Computed values

Crystal & Space group & System & Functional & Result & experimental value \\
\hline
Ga3In3SeS2Te3 & P1 & - & rVV10 & calculated lowest direct bandgap 0.675 eV & - \\
wurtzite magnesium telluride & - & +3% [11-20]/[1-100] shear strain & revPBE0 & calculated lowest direct bandgap 3.993 eV & unstrained MgTe (β, wurtzite, P63mc): band gap = 3.49 eV (direct) \\
ordered AgScS1.5Se0.5 & C2 & - & mBEEF & calculated lowest direct bandgap 2.409 eV & - \\
ordered RaBe2As0.5P1.5 & Amm2 & - & HISS & calculated lowest direct bandgap 1.344 eV & - \\
Al3RhS6 & R-3 & +1.6% axial strain in the [0001] direction & HSE & calculated lowest direct bandgap 2.155 eV & - \\
Hg3ZnTe4 & Amm2 & - & HSE & calculated lowest direct bandgap 0.371 eV & - \\
MgSrO2 & P4/mmm & - & MN12-SX & calculated lowest direct bandgap 4.038 eV & - \\
TlLuTe2 & R-3m & - & optB88-vdW & calculated lowest direct bandgap 1.528 eV & - \\
SnHf2SSe5 & P3m1 & - & OFR2 & calculated lowest direct bandgap 1.206 eV & - \\
AgCNS & Pnnm & -0.75% (001) biaxial strain & HSE & calculated lowest direct bandgap 3.434 eV; strain energy Es 0.139 meV/atom; mean in-plane normal stress in the tension-positive convention -0.140 GPa & - \\
ordered Mg0.5Zn0.25Cd0.25Te & I-4 & - & HSE & calculated lowest direct bandgap 2.535 eV & - \\
AsF4 & P1 & under 1.5 GPa pressure & GW (G0W0 from r²SCAN) & calculated lowest direct bandgap 8.763 eV & - \\
ordered ZnSe0.125Te0.875 & P-4m2 & - & PBEsol+D3(BJ) & calculated lowest direct bandgap 1.265 eV & - \\
ordered AlSb0.6As0.4 & Cm & - & MS2 & calculated lowest direct bandgap 1.719 eV & - \\
MgAl4As4Se & R3m & - & evGW0@r²SCAN & calculated lowest direct bandgap 2.892 eV & - \\
Al2Ge2O7 & C2/m & - & M11 & calculated lowest direct bandgap 11.94 eV & - \\